Computed values

ωB97X-D3(BJ) predicts that the gas-phase abstraction ScCp2Cl + SiCl3 → ScCp2 + SiCl4 has a Hirshfeld partial charge on the Sc atom of the first product of 0.34 e, a Si-Cl bond length in the second product (bond formed by the reaction) of 2.02 Å, a Mayer bond order between the newly bonded Si and Cl atoms in the second product of 1.25 and a Hirshfeld atomic charge of Si in the second reaction product of 0.34 e.